Computed values

antipolar orthorhombic (Pbca) ZrO₂ doped with 6.25 cat.% Sr, charge-compensated by oxygen vacancies on 3.12% of the O sites, polar-phase (001) in-plane lattice, ε∥ = +2%, this phase in its lowest-energy epitaxial orientation, single quasirandom Zr₃₀Sr₂O₆₂ supercell by DFT-PBEsol (remark: not checked against measurements) => film energy relative to the polar orthorhombic phase (Pca2_1) film -25.7 meV per formula unit
antipolar orthorhombic (Pbca) HfO2 with Y on 6.25% of the cation sites and Nb on 6.25% of the cation sites, clamped to the polar phase's (001) plane at -2% biaxial strain, in its own lowest orientation, one quasi-random Hf28Y2Nb2O64 cell by DFT-PBEsol (remark: not checked against measurements) => film energy relative to the polar orthorhombic phase (Pca2_1) film -43.4 meV per formula unit
monoclinic (P21/c) ZrO2 with La on 12.5% of the cation sites and compensating vacancies on 3.12% of the O sites, clamped to the polar phase's (001) plane at +2% biaxial strain, in its own lowest orientation, one quasi-random Zr28La4O62 cell by DFT (LDA) (remark: not checked against measurements; the polar phase is strongly distorted) => film energy relative to the polar orthorhombic phase (Pca2_1) film -18.0 meV per formula unit
antipolar orthorhombic (Pbca) ZrO₂ doped with 6.25 cat.% In, charge-compensated by oxygen vacancies on 1.56% of the O sites, polar-phase (111) in-plane lattice, ε∥ = +2%, this phase in its lowest-energy epitaxial orientation, single quasirandom Zr₃₀In₂O₆₃ supercell by DFT-r2SCAN (remark: not checked against measurements) => film energy relative to the polar orthorhombic phase (Pca2_1) film 3.2 meV per formula unit
ZrO₂ (polar orthorhombic Pca2₁) doped with Zn on 3.12% of the cation sublattice and charge-balanced by vacancies on 1.56% of O sites, polar-phase (001) in-plane lattice, ε∥ = -2%, this phase in its lowest-energy epitaxial orientation, single quasirandom Zr₃₁ZnO₆₃ supercell by DFT-r2SCAN (remark: not checked against measurements) => film energy relative to the polar orthorhombic phase (Pca2_1) film -22.7 meV per formula unit
Hf₀.₅Zr₀.₅O₂ (polar orthorhombic, No. 29) doped with Al and Ta on 6.25% and 6.25% of the cation sites respectively, polar-phase (001) in-plane lattice, ε∥ = 0%, this phase in its lowest-energy epitaxial orientation, single quasirandom Hf₁₄Zr₁₄Al₂Ta₂O₆₄ supercell by HSE06 on r2SCAN+rVV10 geometries (remark: not checked against measurements) => film energy relative to the polar orthorhombic phase (Pca2_1) film 0.0 meV per formula unit
lanthanum and tantalum co-doped tetragonal-phase ZrO₂ (P42/nmc), at 6.25% and 6.25% of cation sites, respectively, polar-phase (001) in-plane lattice, ε∥ = +2%, this phase in its lowest-energy epitaxial orientation, single quasirandom Zr₂₈La₂Ta₂O₆₄ supercell by DFT (LDA) (remark: the same calculation in r2SCAN+rVV10 missed its lab check; the tetragonal cell is distorted, and is tetragonal only on average) => film energy relative to the polar orthorhombic phase (Pca2_1) film 9.2 meV per formula unit
Y-doped tetragonal (P42/nmc) Hf₀.₅Zr₀.₅O₂ with Y on 12.5% of cation sites and compensating vacancies on 3.12% of O sites, polar-phase (001) in-plane lattice, ε∥ = -2%, this phase in its lowest-energy epitaxial orientation, single quasirandom Hf₁₄Zr₁₄Y₄O₆₂ supercell by DFT-r2SCAN (remark: the same calculation in r2SCAN+rVV10 missed its lab check) => film energy relative to the polar orthorhombic phase (Pca2_1) film -17.5 meV per formula unit
polar orthorhombic (Pca21) HfO2 with In on 6.25% of the cation sites and compensating vacancies on 1.56% of the O sites, clamped to the polar phase's (111) plane at 0% biaxial strain, in its own lowest orientation, one quasi-random Hf30In2O63 cell by DFT-PBEsol (remark: not checked against measurements) => film energy relative to the polar orthorhombic phase (Pca2_1) film 0.0 meV per formula unit
Hf₀.₅Zr₀.₅O₂ (Pca2₁), polar-phase (101) in-plane lattice, ε∥ = -1%, this phase in its lowest-energy epitaxial orientation, single quasirandom Hf₁₆Zr₁₆O₆₄ supercell by r2SCAN+rVV10 (remark: not checked against measurements) => film energy relative to the polar orthorhombic phase (Pca2_1) film 0.0 meV per formula unit
Sr-doped tetragonal (P42/nmc) HfO₂ with Sr on 6.25% of cation sites and compensating vacancies on 3.12% of O sites, polar-phase (111) in-plane lattice, ε∥ = +2%, this phase in its lowest-energy epitaxial orientation, single quasirandom Hf₃₀Sr₂O₆₂ supercell by r2SCAN+rVV10 (remark: this method missed its lab check; the polar phase is strongly distorted; the tetragonal cell is distorted, and is tetragonal only on average) => film energy relative to the polar orthorhombic phase (Pca2_1) film -13.6 meV per formula unit
ZrO₂ (polar orthorhombic, No. 29) doped with Y and Nb on 6.25% and 6.25% of the cation sites respectively, polar-phase (001) in-plane lattice, ε∥ = +2%, this phase in its lowest-energy epitaxial orientation, single quasirandom Zr₂₈Y₂Nb₂O₆₄ supercell by r2SCAN+rVV10 (remark: not checked against measurements) => film energy relative to the polar orthorhombic phase (Pca2_1) film -10.7 meV per formula unit
polar o-HfO₂ with 12.5% of the cations replaced by Ce, polar-phase (111) in-plane lattice, ε∥ = -2%, this phase in its lowest-energy epitaxial orientation, single quasirandom Hf₂₈Ce₄O₆₄ supercell by HSE06 on r2SCAN+rVV10 geometries (remark: not checked against measurements) => film energy relative to the polar orthorhombic phase (Pca2_1) film -0.5 meV per formula unit
antipolar orthorhombic (Pbca) Hf0.5Zr0.5O2 with Sr on 3.12% of the cation sites and compensating vacancies on 1.56% of the O sites, clamped to the polar phase's (111) plane at +1% biaxial strain, in its own lowest orientation, one quasi-random Zr16Hf15SrO63 cell by DFT (LDA) (remark: not checked against measurements) => film energy relative to the polar orthorhombic phase (Pca2_1) film -9.1 meV per formula unit
Al/Ta co-doped orthorhombic Pbcn HfO₂ with 6.25% Al and 6.25% Ta on the cation sites, polar-phase (001) in-plane lattice, ε∥ = 0%, this phase in its lowest-energy epitaxial orientation, single quasirandom Hf₂₈Al₂Ta₂O₆₄ supercell by r2SCAN+rVV10 (remark: not checked against measurements) => film energy relative to the polar orthorhombic phase (Pca2_1) film 54.0 meV per formula unit
antipolar orthorhombic (Pbca) ZrO2 with Y on 12.5% of the cation sites and compensating vacancies on 3.12% of the O sites, clamped to the polar phase's (111) plane at 0% biaxial strain, in its own lowest orientation, one quasi-random Zr28Y4O62 cell by DFT-r2SCAN (remark: not checked against measurements; a more distorted form of the stress-free polar phase is lower) => film energy relative to the polar orthorhombic phase (Pca2_1) film -16.7 meV per formula unit
monoclinic P21/c Hf₀.₅Zr₀.₅O₂ with 12.5% cation-site Sc doping and 3.12% of O sites vacant for charge compensation, polar-phase (001) in-plane lattice, ε∥ = -2%, this phase in its lowest-energy epitaxial orientation, single quasirandom Hf₁₄Zr₁₄Sc₄O₆₂ supercell by DFT (LDA) (remark: not checked against measurements; the polar phase is strongly distorted) => film energy relative to the polar orthorhombic phase (Pca2_1) film -6.7 meV per formula unit
polar o-ZrO₂ with 12.5% of the cations replaced by Ti, polar-phase (001) in-plane lattice, ε∥ = +2%, this phase in its lowest-energy epitaxial orientation, single quasirandom Zr₂₈Ti₄O₆₄ supercell by HSE06 on r2SCAN+rVV10 geometries (remark: not checked against measurements) => film energy relative to the polar orthorhombic phase (Pca2_1) film -11.9 meV per formula unit
HfO₂ (polar orthorhombic Pca2₁) doped with Sr on 3.12% of the cation sublattice and charge-balanced by vacancies on 1.56% of O sites, polar-phase (001) in-plane lattice, ε∥ = +2%, this phase in its lowest-energy epitaxial orientation, single quasirandom Hf₃₁SrO₆₃ supercell by DFT-PBEsol (remark: not checked against measurements) => film energy relative to the polar orthorhombic phase (Pca2_1) film -14.8 meV per formula unit
antipolar orthorhombic (Pbca) Hf₀.₅Zr₀.₅O₂ doped with 6.25 cat.% Mg, charge-compensated by oxygen vacancies on 3.12% of the O sites, polar-phase (001) in-plane lattice, ε∥ = 0%, this phase in its lowest-energy epitaxial orientation, single quasirandom Hf₁₅Zr₁₅Mg₂O₆₂ supercell by r2SCAN+rVV10 (remark: not checked against measurements) => film energy relative to the polar orthorhombic phase (Pca2_1) film -11.4 meV per formula unit
polar orthorhombic (Pca21) ZrO2 with Gd on 12.5% of the cation sites and compensating vacancies on 3.12% of the O sites, clamped to the polar phase's (001) plane at 0% biaxial strain, in its own lowest orientation, one quasi-random Zr28Gd4O62 cell by DFT-r2SCAN (remark: not checked against measurements; a more distorted form of the stress-free polar phase is lower) => film energy relative to the polar orthorhombic phase (Pca2_1) film 0.0 meV per formula unit
monoclinic (P21/c) ZrO2 with uncompensated vacancies on 1.56% of the O sites, clamped to the polar phase's (001) plane at 0% biaxial strain, in its own lowest orientation, Zr32O63 cell by HSE06 on r2SCAN+rVV10 geometries (remark: not checked against measurements) => film energy relative to the polar orthorhombic phase (Pca2_1) film -48.6 meV per formula unit
antipolar orthorhombic (Pbca) Hf₀.₅Zr₀.₅O₂ doped with 6.25 cat.% Ca, charge-compensated by oxygen vacancies on 3.12% of the O sites, polar-phase (111) in-plane lattice, ε∥ = -2%, this phase in its lowest-energy epitaxial orientation, single quasirandom Hf₁₅Zr₁₅Ca₂O₆₂ supercell by DFT-r2SCAN (remark: not checked against measurements) => film energy relative to the polar orthorhombic phase (Pca2_1) film -21.1 meV per formula unit
polar orthorhombic (Pca21) ZrO2 with Lu on 6.25% of the cation sites and compensating vacancies on 1.56% of the O sites, clamped to the polar phase's (111) plane at 0% biaxial strain, in its own lowest orientation, one quasi-random Zr30Lu2O63 cell by DFT-r2SCAN (remark: not checked against measurements) => film energy relative to the polar orthorhombic phase (Pca2_1) film 0.0 meV per formula unit